substitutional Ga on the W site in freestanding 2H-WSe₂ monolayer was studied in rev-vdW-DF2 (remark: a lower bound, as the guest's own compounds aren't counted; not checked against measurements), where its ΔH_f(q = 0), W-rich, Ga referenced to its elemental solid equals 3.71 eV and its ΔH_f(q = 0), Se-rich, Ga referenced to its elemental solid equals 2.23 eV.
a double selenium vacancy on neighbouring sites of one atomic plane in unsupported monolayer GaSe was studied in rev-vdW-DF2 (remark: not checked against measurements), where its E_f(q = 0), referenced to bulk Se equals 4.78 eV, its formation energy of the neutral defect under Ga-rich conditions equals 2.66 eV and its formation energy of the neutral defect under Se-rich conditions equals 4.78 eV.
Cl on S's site in free-standing monolayer GeS (puckered) was studied in HSE (remark: the same atoms are lower as another defect; not checked against measurements), where its ΔH_f of the neutral defect from Cl₂ gas and α-S equals 0.71 eV.
Within r2SCAN+rVV10, Au on N's site in free-standing monolayer h-BN (remark: a lower bound, as the guest's own compounds aren't counted; not checked against measurements) is found to have a neutral defect formation energy (B-rich, Au from fcc Au) of 5.46 eV and a neutral defect formation energy (N-rich, Au from fcc Au) of 8.14 eV.
indium adatom on free-standing single-layer phosphorene was studied in HSE (remark: depends on the cell's size; not checked against measurements), where its E_f(q = 0), referenced to bulk In equals 1.03 eV.
Within rev-vdW-DF2, a vacancy on an outer site of S in free-standing monolayer TiS3 (remark: not checked against measurements) is found to have a formation energy in the 0 charge state from α-S of 0.30 eV, a formation energy of the neutral defect under Ti-rich conditions of -1.09 eV and a formation energy of the neutral defect under S-rich conditions of 0.30 eV.
Within rev-vdW-DF2, substitutional Ru on the Mo site in freestanding 2H-MoS₂ monolayer (remark: a lower bound, as the guest's own compounds aren't counted; not checked against measurements) is found to have a formation energy of the neutral defect (Mo-rich, Ru from hcp Ru) of 2.93 eV and a formation energy of the neutral defect (S-rich, Ru from hcp Ru) of 0.26 eV.
Co_Hf in free-standing monolayer 1T-HfS₂ was studied in rev-vdW-DF2 (remark: a carrier spreads over the cell; its spin or shape changed in this method; a lower bound, as the guest's own compounds aren't counted; not checked against measurements), where its formation energy of the neutral defect (Hf-rich, Co from hcp Co) equals 5.24 eV and its formation energy of the neutral defect (S-rich, Co from hcp Co) equals 0.52 eV.
Within rev-vdW-DF2, substitutional Br on the Se site in freestanding 2H-MoSe₂ monolayer (remark: a lower bound, as the guest's own compounds aren't counted; not checked against measurements) is found to have a ΔH_f(q = 0), Mo-rich, Br referenced to its elemental solid of 0.52 eV and a ΔH_f(q = 0), Se-rich, Br referenced to its elemental solid of 1.44 eV.
a single OH-for-S substitution in freestanding 1L GaS was studied in rev-vdW-DF2 (remark: not checked against measurements), where its formation energy when neutral (from O2 gas, H2 gas and α-S) equals -0.36 eV.
Au_ad on free-standing ML GaTe was studied in rev-vdW-DF2 (remark: the same atoms are lower as another defect; not checked against measurements), where its uncharged-defect formation energy (μ_Au from bulk fcc Au) equals 1.90 eV.
substitutional Cu on the Mo site in freestanding 2H-MoTe₂ monolayer was studied in r2SCAN+rVV10 (remark: not checked against measurements), where its neutral-state formation energy (reference phases: FCC Cu, BCC Mo) equals 3.31 eV.